crystal	case	theory	remark	result
(0001) surface of β-Si₃N₄ bearing 6.0 NH₂ and 6.0 NH per square nanometer	band of the N-H stretch of hydrogen-bonded NH2 bonded to two Si (the lower in wavenumber of 2 such; one mode per cell) at the reacting site before the step N-MoF5* + NH3 → N-MoF4(NH2)* + HF (earlier: MoF6 binds at N-H and loses F as HF; one surface proton had also moved), 1.5 nm² supercell	r²SCAN+rVV10	such values missed their lab check in r2SCAN+rVV10	harmonic wavenumber 2935 cm-1; harmonic wavenumber with D in place of H 2145 cm-1
the aqueous equilibrium [Ni(C3H4N2)(H2O)5]²⁺ ⇌ [Ni(C3H4N2)(OH)(H2O)4]⁺ + H⁺	ligand, in any protonation state: imidazole	ωB97M-V/SMD//B3LYP-D4 with 12 explicit outer waters	this method missed its lab check; the method's mean absolute error on like measurements is 1.6 log units	pKa at 25 °C 8.3; standard Gibbs energy of reaction at 25 °C 47.6 kJ/mol